Simulation summary

r2SCAN run on cinnabar HgTe [P3121] finished: mass density = 8.32 g/cm³, decomposition energy (negative if stable) = 34 meV per atom, cohesive energy per atom = 1.53 eV/atom; vs observed: HgTe (F-43m): density = 8.17 g/cm³, cohesive energy = 1.6 eV per atom (298 K)
r²SCAN+rVV10 run on pyrite-type As2Si [Pa-3] finished: mass density = 5.37 g/cm³, decomposition energy (negative if stable) = 107 meV per atom, cohesive energy per atom = 3.64 eV/atom, DOS at EF = 0.15 per eV per atom; vs observed: As2Si (Pbam): density = 4.3 g/cm³
r²SCAN+rVV10 run on MoO3 [P4/nmm] finished: mass density = 4.26 g/cm³, decomposition energy (negative if stable) = 40 meV per atom, cohesive energy per atom = 5.69 eV/atom; vs observed: MoO3 (orthorhombic, Pnma): density = 4.6 g/cm³, cohesive energy = 2136 kJ/mol (atomization energy at 0 K)
r2SCAN run on O11Rb2Ta4 [P-3m1] finished: mass density = 7.20 g/cm³, cohesive energy per atom = 6.71 eV/atom